Simulation summary

Q: What does r2SCAN (relaxing) give for the copper Σ11(113) boundary hosting sulfur in interstitial void no. 3?
A: The segregation energy per point defect is -0.24 eV, the grain boundary energy per unit area is -0.00213 J/m², the excess volume per unit grain boundary area is 1.66 Å and the area-specific resistance is 1.130 fΩ m².